First-principles data

combined attack of HF and H3O⁺ on a SnF3-OSn(OH)3 cluster representing SnO2 with Sn–O bond rupture in aqueous medium, route starting with metal binding of the new group, in 1 M pre-associated etchant with 3 extra explicit solvent waters by ωB97M-V/SMD//B3LYP-D4 (remark: this method missed its lab check; includes the metal's uptake of water; the metal may hold too few waters; forms with a further bridge, which can be much lower, were left out) → electronic energy of the reactant complex relative to the separated reactants -261.7 kJ/mol, electronic energy of the first transition state relative to the separated reactants (Sn-F forms and H transfer) -204.2 kJ/mol, electronic energy of the intermediate relative to the separated reactants (with the bond whole and a new group other than water on the metal) -295.9 kJ/mol, electronic energy of the second transition state relative to the separated reactants (Sn-O breaks) -226.7 kJ/mol
aqueous cleavage of the Si-N bond of Si(OSi(OH)3)(OH)2-NHSiH3 (a cluster model of nitride with silica on it) by two HF, microsolvated by 3 additional H2O, c(preassociated etchant) = 1 mol/L, associative path by ωB97M-V/SMD//B3LYP-D4 (remark: this method missed its lab check) → electronic energy of the reactant complex relative to the separated reactants -58.3 kJ/mol, electronic energy of the first transition state relative to the separated reactants (Si-F forms and H transfer) -48.1 kJ/mol, electronic energy of the intermediate relative to the separated reactants (adduct) -99.2 kJ/mol, electronic energy of the second transition state relative to the separated reactants (Si-N breaks) -89.0 kJ/mol, electronic energy of the product complex relative to the separated reactants -135.0 kJ/mol
the aqueous cleavage of the Si-O bond of Si(CH2NH2)(OH)2-OSiH3 (a cluster model of a low-k film or a silane's monolayer) by HF with H3O⁺, 3 further explicit waters, etchant at 1 mol/L, its parts already together, associative path by ωB97M-V/SMD//B3LYP-D4 (remark: this method missed its lab check) → electronic energy of the reactant complex relative to the separated reactants -125.9 kJ/mol
cleavage of the Ga–N bond by aqueous HF2⁻ in the Ga(OH)F(H2O)-NHGa(OH)2(H2O) cluster model of GaN, 3 extra explicit H2O, [etchant] = 1 M, incoming ligand coordinates to the metal first by ωB97M-V/SMD//B3LYP-D4 (remark: this method missed its lab check; includes the metal's uptake of water; the metal may hold too few waters; forms with a further bridge, which can be much lower, were left out) → electronic energy of the reactant complex relative to the separated reactants -74.9 kJ/mol, electronic energy of the first transition state relative to the separated reactants (Ga-F forms) -68.5 kJ/mol, electronic energy of the first intermediate relative to the separated reactants (with the bond whole and a new group other than water on the metal) -125.1 kJ/mol, electronic energy of the second transition state relative to the separated reactants (Ga-F forms) -99.4 kJ/mol, electronic energy of the second intermediate relative to the separated reactants (with the bond whole and a new group other than water on the metal) -135.8 kJ/mol, electronic energy of the third transition state relative to the separated reactants (Ga-N breaks and H transfer) -59.9 kJ/mol
water attack on cluster-modeled InAs (In(OH)2(H2O)-AsH2) with In-As bond rupture in aqueous solution, etchant at 1 mol/L, no additional explicit waters, hydrolysis path by ωB97M-V/SMD//B3LYP-D4 (remark: this method missed its lab check; includes the metal's uptake of water; the metal may hold too few waters) → electronic energy of the reactant complex relative to the separated reactants -34.6 kJ/mol, electronic energy of the first transition state relative to the separated reactants (2 H transfers) 94.6 kJ/mol, electronic energy of the intermediate relative to the separated reactants (with the bond whole and no new group other than water on the metal) 29.6 kJ/mol, electronic energy of the second transition state relative to the separated reactants (In-As breaks) 47.6 kJ/mol, electronic energy of the product complex relative to the separated reactants 41.9 kJ/mol
aqueous cleavage of the Si-Si bond of SiH(OH)-SiH2 in the ring SiH(OH)(SiH2)5 (a cluster model of amorphous silicon) by water, adduct-free direct route in pure H₂O, 3 explicit waters in addition to the reactants by ωB97M-V/SMD//B3LYP-D4 (remark: this method missed its lab check) → electronic energy of the reactant complex relative to the separated reactants -36.3 kJ/mol, electronic energy of the first transition state relative to the separated reactants (Si-O forms, Si-Si breaks and H transfer) 36.3 kJ/mol, electronic energy of the intermediate relative to the separated reactants (with the bond broken and a new group on the center) 24.0 kJ/mol, electronic energy of the second transition state relative to the separated reactants (2 H transfers) 38.5 kJ/mol, electronic energy of the product complex relative to the separated reactants -115.6 kJ/mol
H3PO4-induced splitting of AlCl2(H2O)-SbH2 (AlSb model cluster) at its Al–Sb bond under aqueous conditions, 3 extra explicit H2O, [etchant] = 1 M, incoming ligand coordinates to the metal first by ωB97M-V/SMD//B3LYP-D4 (remark: this method missed its lab check; includes the metal's uptake of water; the metal may hold too few waters) → electronic energy of the reactant complex relative to the separated reactants -61.4 kJ/mol, electronic energy of the first transition state relative to the separated reactants (Al-O forms and H transfer) -39.4 kJ/mol, electronic energy of the intermediate relative to the separated reactants (with the bond whole and a new group other than water on the metal) -86.3 kJ/mol, electronic energy of the second transition state relative to the separated reactants (Al-Sb breaks and 2 H transfers) -50.8 kJ/mol, electronic energy of the product complex relative to the separated reactants -182.5 kJ/mol
OH⁻-driven cleavage of the Si-O linkage of Si(OH)2F-OH in water, 3 extra explicit H2O, [etchant] = 1 M, associative pathway by ωB97M-V/SMD//B3LYP-D4 (remark: this method missed its lab check) → electronic energy of the reactant complex relative to the separated reactants -98.7 kJ/mol, electronic energy of the first transition state relative to the separated reactants (Si-O forms) -53.3 kJ/mol, electronic energy of the intermediate relative to the separated reactants (adduct) -107.1 kJ/mol, electronic energy of the second transition state relative to the separated reactants (Si-O breaks and 2 H transfers) -52.5 kJ/mol, electronic energy of the product complex relative to the separated reactants -98.3 kJ/mol
aqueous cleavage of the In-O bond of In(OH)2(H2O)-OGa(OH)2(H2O) (a cluster model of an oxide of In, Ga, Zn or Sn, such as IGZO or ITO) by oxalic acid, 3 extra explicit H2O, [etchant] = 1 M, incoming ligand coordinates to the metal first by ωB97M-V/SMD//B3LYP-D4 (remark: this method missed its lab check; includes the metal's uptake of water; the metal may hold too few waters; forms with a further bridge, which can be much lower, were left out) → electronic energy of the reactant complex relative to the separated reactants -140.6 kJ/mol, electronic energy of the first transition state relative to the separated reactants (In-O forms and H transfer) -83.4 kJ/mol, electronic energy of the first intermediate relative to the separated reactants (with the bond whole and a new group other than water on the metal) -174.7 kJ/mol, electronic energy of the second transition state relative to the separated reactants (In-O forms) -138.1 kJ/mol, electronic energy of the third transition state relative to the separated reactants (In-O breaks) -136.3 kJ/mol
the aqueous cleavage of the Si-N bond of Si(OH)3-NH2 (a cluster model of silicon nitride) by F⁻, 6 further explicit waters, etchant at 1 mol/L, associative path by ωB97M-V/SMD//B3LYP-D4 (remark: this method missed its lab check) → electronic energy of the reactant complex relative to the separated reactants -54.9 kJ/mol, electronic energy of the first transition state relative to the separated reactants (Si-F forms) -28.8 kJ/mol, electronic energy of the intermediate relative to the separated reactants (adduct) -66.8 kJ/mol, electronic energy of the second transition state relative to the separated reactants (Si-N breaks) -56.4 kJ/mol, electronic energy of the product complex relative to the separated reactants -85.4 kJ/mol
wet-etch step in which OH⁻, with N(CH3)4⁺ present, breaks the Si-Si bond of SiH2-Si on an edge of a ten-atom silicon cluster terminated by H (cluster model of the (100) Si face), in aqueous solution, microsolvated by 3 additional H2O, c(preassociated etchant) = 1 mol/L, associative path by ωB97M-V/SMD//B3LYP-D4 (remark: this method missed its lab check) → electronic energy of the reactant complex relative to the separated reactants -32.0 kJ/mol, electronic energy of the first transition state relative to the separated reactants (Si-O forms) -29.9 kJ/mol, electronic energy of the first intermediate relative to the separated reactants (adduct) -61.8 kJ/mol, electronic energy of the second intermediate relative to the separated reactants (with the bond broken and a new group on the center) -65.4 kJ/mol, electronic energy of the third transition state relative to the separated reactants (H transfer) -39.0 kJ/mol, electronic energy of the product complex relative to the separated reactants -118.0 kJ/mol
Hf–O bond cleavage by HCl in the hafnium silicate cluster model Hf(OSiH3)2(OH)-OSiH3 in aqueous solution, route starting with metal binding of the new group, in 1 M pre-associated etchant with 3 extra explicit solvent waters by ωB97M-V/SMD//B3LYP-D4 (remark: this method missed its lab check; includes the metal's uptake of water; the metal may hold too few waters; forms with a further bridge, which can be much lower, were left out) → electronic energy of the reactant complex relative to the separated reactants -154.7 kJ/mol, electronic energy of the first transition state relative to the separated reactants (Hf-Cl forms) -125.6 kJ/mol, electronic energy of the first intermediate relative to the separated reactants (with the bond whole and a new group other than water on the metal) -154.1 kJ/mol, electronic energy of the second transition state relative to the separated reactants (2 H transfers) -111.2 kJ/mol, electronic energy of the second intermediate relative to the separated reactants (with the bond whole and a new group other than water on the metal) -125.6 kJ/mol, electronic energy of the third transition state relative to the separated reactants (Hf-O breaks) -101.6 kJ/mol
the aqueous cleavage of the Ge-H bond of GeH(SiH3)2-H (a cluster model of SiGe) by water (helped by H3PO4), 3 further explicit waters, etchant at 1 mol/L, direct path with no adduct by ωB97M-V/SMD//B3LYP-D4 (remark: this method missed its lab check) → electronic energy of the reactant complex relative to the separated reactants -24.8 kJ/mol, electronic energy of the transition state relative to the separated reactants (Ge-O forms, Ge-H breaks and H transfer) 96.4 kJ/mol, electronic energy of the product complex relative to the separated reactants 1.5 kJ/mol
wet-etch step in which OH⁻, with N(CH3)4⁺ present, breaks the Si-Si bond of SiHF-Si on an edge of a ten-atom silicon cluster terminated by H (cluster model of the (100) Si face), in aqueous solution, microsolvated by 3 additional H2O, c(preassociated etchant) = 1 mol/L, associative path by ωB97M-V/SMD//B3LYP-D4 (remark: this method missed its lab check) → electronic energy of the reactant complex relative to the separated reactants -36.0 kJ/mol, electronic energy of the first intermediate relative to the separated reactants (adduct) -103.5 kJ/mol, electronic energy of the second intermediate relative to the separated reactants (with the bond broken and a new group on the center) -105.6 kJ/mol, electronic energy of the third transition state relative to the separated reactants (H transfer) -84.8 kJ/mol, electronic energy of the product complex relative to the separated reactants -168.9 kJ/mol
aqueous NbO(OH)2-ONbO(OH)2 + F⁻ reaction (Nb–O cleavage, Nb2O5 cluster model), 3 extra explicit H2O, [etchant] = 1 M, incoming ligand coordinates to the metal first by ωB97M-V/SMD//B3LYP-D4 (remark: this method missed its lab check; includes the metal's uptake of water; the metal may hold too few waters; forms with a further bridge, which can be much lower, were left out) → electronic energy of the reactant complex relative to the separated reactants -106.8 kJ/mol, electronic energy of the first transition state relative to the separated reactants (Nb-F forms) -116.9 kJ/mol, electronic energy of the intermediate relative to the separated reactants (with the bond whole and a new group other than water on the metal) -147.3 kJ/mol, electronic energy of the product complex relative to the separated reactants -115.9 kJ/mol
H3PO4-facilitated water attack on cluster-modeled SiGe (SiH(GeH3)(OH)-GeH3) with Si-Ge bond rupture in an aqueous medium, extra explicit H2O: 3, etchant: 1 mol/L, pathway: direct, no adduct by ωB97M-V/SMD//B3LYP-D4 (remark: this method missed its lab check) → electronic energy of the reactant complex relative to the separated reactants -43.5 kJ/mol, electronic energy of the first transition state relative to the separated reactants (Si-O forms, Si-Ge breaks and H transfer) 34.6 kJ/mol, electronic energy of the intermediate relative to the separated reactants (with the bond broken and a new group on the center) 20.5 kJ/mol, electronic energy of the second transition state relative to the separated reactants (2 H transfers) 36.6 kJ/mol, electronic energy of the product complex relative to the separated reactants -113.6 kJ/mol